First-principles data

With rev-vdW-DF2, we obtain for AlCpCl adsorbed on Al-terminated Al3Ta(110) a net adsorbate charge (Bader partitioning of the electron density) of -0.49 e, a change in work function due to adsorption of one adsorbate per 1.4 nm² of -0.30 eV and a highest harmonic vibrational frequency of the adsorbate of 3132 cm-1. With rev-vdW-DF2, we obtain for H2 adsorbed on Mo(110) precovered with 8.0 H per nm² (1.12 nm² cell) (remark: it may split as it lands) a net adsorbate charge (Bader partitioning of the electron density) of -0.15 e, an adsorption-induced work function shift Δφ of -0.08 eV and a highest harmonic vibrational frequency of the adsorbate of 2574 cm-1. Calculations on PhSH adsorbed on Ru(0001), with a quarter layer of O in hcp hollows (2×2) (0.99 intact molecules per nm²) with r2SCAN+rVV10 (remark: at best metastable, as a reacted form is lower in r2SCAN+rVV10) yield a Bader net charge on the adsorbed molecule or its fragments of 0.15 e and a ΔWF on adsorption of -0.86 eV. Calculations on ZnMe2 adsorbed on Si(100)-(2×1), with one OH and one H on each dimer, and every OH on the same side of the row (0.85 intact molecules per nm²) with r2SCAN+rVV10 yield a Bader net charge on the adsorbed molecule or its fragments of 0.01 e and a vacuum level shift ΔE$_{vac}$ due to adsorption of 0.24 eV. Calculations on CHCHCHC adsorbed on Si-terminated NbSi2(10-12) with rev-vdW-DF2 yield a net adsorbate charge (Bader partitioning of the electron density) of -2.54 e, a change in work function due to adsorption of one adsorbate per 1.53 nm² of -0.31 eV and a highest harmonic vibrational frequency of the adsorbate of 3014 cm-1. With r2SCAN+rVV10, we obtain for SiMe3Cl adsorbed on hydroxylated bixbyite Y2O3(111), with 3.1 bridging OH per nm² (0.52 intact molecules per nm²) (remark: at best metastable, as a reacted form is lower in r2SCAN+rVV10) a Bader net charge on the adsorbed molecule or its fragments of -0.02 e and a vacuum level shift ΔE$_{vac}$ due to adsorption of -0.30 eV. Calculations on Ta(NH)F2 adsorbed on N-terminated ε-TaN(10-11) with rev-vdW-DF2 yield a net adsorbate charge (Bader partitioning of the electron density) of -0.59 e, a change in work function due to adsorption of one adsorbate per 1.12 nm² of -0.20 eV and a highest harmonic vibrational frequency of the adsorbate of 3289 cm-1. With rev-vdW-DF2, we obtain for (CH$_{3}$)$_{3}$CNH$_{2}$ on Ir(111) with 11.6 preadsorbed F atoms per nm² (slab area 1.03 × 10⁻¹⁴ cm² per cell) a net adsorbate charge (Bader partitioning of the electron density) of 0.69 e, an adsorption-induced work function shift Δφ of -1.91 eV and a highest harmonic vibrational frequency of the adsorbate of 3243 cm-1. Calculations on AlCl₃ adsorbed on germanium (100)-(2×1) terminated with one Cl per dimer atom (molecular adsorption, coverage 0.78 nm⁻²) with r2SCAN+rVV10 yield a Bader net charge on the adsorbed molecule or its fragments of 0.02 e and a vacuum level shift ΔE$_{vac}$ due to adsorption of 0.10 eV. With rev-vdW-DF2, we obtain for Si(CH3)(N(C(CH3)(NCH(CH3)2))(CH(CH3)2)) adsorbed on Co(0001) a net adsorbate charge (Bader partitioning of the electron density) of 0.17 e, a change in work function due to adsorption of one adsorbate per 1.33 nm² of -1.47 eV and a highest harmonic vibrational frequency of the adsorbate of 3093 cm-1. With r2SCAN+rVV10, we obtain for WOCl$_{4}$ adsorbate on a fluorinated α-Al$_{2}$O$_{3}$(0001) slab, 15.3 bridging F atoms/nm² (0.73 intact molecules per nm²) a Bader net charge on the adsorbed molecule or its fragments of 0.03 e and a vacuum level shift ΔE$_{vac}$ due to adsorption of 0.18 eV. Calculations on Hf(MeCp)2Me(OMe) adsorbed on α-cristobalite SiO2(101) with 2.4 OSiMe3 and 2.4 OH per nm² (0.61 intact molecules per nm²) with r2SCAN+rVV10 (remark: one of several forms of this termination) yield a Bader net charge on the adsorbed molecule or its fragments of 0.00 e and a vacuum level shift ΔE$_{vac}$ due to adsorption of 0.16 eV. Calculations on CNH/RhSi(011) (MnP-type, Si-terminated, axes b < a < c) with rev-vdW-DF2 yield a net adsorbate charge (Bader partitioning of the electron density) of -0.72 e, a change in work function due to adsorption of one adsorbate per 1.58 nm² of -0.21 eV and a highest harmonic vibrational frequency of the adsorbate of 3341 cm-1. With r2SCAN+rVV10, we obtain for SiMe3(OMe) adsorbed on bare Rh(111) (1.01 intact molecules per nm²) a Bader net charge on the adsorbed molecule or its fragments of 0.01 e and a ΔWF on adsorption of -1.28 eV. With rev-vdW-DF2, we obtain for Co(iPr-dad) adsorbed on Co/Si-terminated CoSi2(110) (iPr-dad: 1,4-diisopropyl-1,4-diazabutadiene) a net adsorbate charge (Bader partitioning of the electron density) of -1.24 e, a change in work function due to adsorption of one adsorbate per 1.62 nm² of -0.94 eV and a highest harmonic vibrational frequency of the adsorbate of 3018 cm-1. Calculations on Cu(acac)2 adsorbed on Al-terminated θ-CuAl2(001) precovered with 1.6 acac per nm² (1.83 nm² cell, acac: acetylacetonate) with rev-vdW-DF2 (remark: the surface itself rearranges; the layer rearranges into a higher form than its reference, and a lower one may exist; it may split as it lands) yield a net adsorbate charge (Bader partitioning of the electron density) of -3.53 e, an adsorption-induced work function shift Δφ of -0.43 eV and a highest harmonic vibrational frequency of the adsorbate of 3093 cm-1. Calculations on SiH2I2 adsorbed on TiN(111), with a full layer of O in the places of the next N, and H on one O in three (coverage 1.08 per nm², intact) with r2SCAN+rVV10 (remark: an idealized termination) yield a Bader net charge on the adsorbed molecule or its fragments of 0.06 e and a ΔWF on adsorption of 0.05 eV. Calculations on ClF$_{3}$ on a hydroxylated hexagonal La$_{2}$O$_{3}$(0001) slab with 10.0 surface OH per nm² (0.83 intact molecules per nm²) with r2SCAN+rVV10 (remark: one of several forms of this termination; the surface is metastable, as it has a lower form; at best metastable, as a reacted form is lower in r2SCAN+rVV10) yield a Bader net charge on the adsorbed molecule or its fragments of -0.62 e and a vacuum level shift ΔE$_{vac}$ due to adsorption of 1.19 eV. Calculations on aniline adsorbed on bare monoclinic ZrO2(-111) (0.75 intact molecules per nm²) with r2SCAN+rVV10 yield a Bader net charge on the adsorbed molecule or its fragments of 0.07 e and a vacuum level shift ΔE$_{vac}$ due to adsorption of -0.64 eV. Calculations on SiClOC(CH3)(CHC(CH3)(O)) adsorbed on Ru/Si-terminated CsCl-type RuSi(110) with rev-vdW-DF2 yield a net adsorbate charge (Bader partitioning of the electron density) of -0.70 e, a change in work function due to adsorption of one adsorbate per 0.97 nm² of -0.41 eV and a highest harmonic vibrational frequency of the adsorbate of 3048 cm-1. Calculations on H atom adsorbed on the Si-terminated (112) surface of tetragonal WSi$_{2}$ with rev-vdW-DF2 yield a net adsorbate charge (Bader partitioning of the electron density) of -0.62 e, a change in work function due to adsorption of one adsorbate per 1.24 nm² of 0.00 eV and a highest harmonic vibrational frequency of the adsorbate of 2017 cm-1. Calculations on SiH2(NMe2)2 adsorbed on Si0.5Ge0.5(100)-(2×1), with one H on each dimer atom (0.82 intact molecules per nm²) with r2SCAN+rVV10 (remark: one random arrangement of the alloy) yield a Bader net charge on the adsorbed molecule or its fragments of -0.01 e and a vacuum level shift ΔE$_{vac}$ due to adsorption of -0.30 eV. Calculations on hfac adsorbed on Cu(111) (hfac: hexafluoroacetylacetonate) with rev-vdW-DF2 yield a net adsorbate charge (Bader partitioning of the electron density) of -0.88 e, a change in work function due to adsorption of one adsorbate per 1.41 nm² of -0.05 eV and a highest harmonic vibrational frequency of the adsorbate of 3148 cm-1. With r2SCAN+rVV10, we obtain for HfCp(NMe2)3 adsorbed on hydroxylated monoclinic HfO2(-111), with 2.3 terminal OH and 2.3 bridging OH per nm² (0.76 intact molecules per nm²) a Bader net charge on the adsorbed molecule or its fragments of 0.10 e and a vacuum level shift ΔE$_{vac}$ due to adsorption of -1.03 eV.